First-principles data

crystal	symmetry	case	theory	binding energy of the lowest direct exciton [eV]
Li₅CuO₄	No. 12	-1% (100) biaxial strain	HSE06+BSE	2.183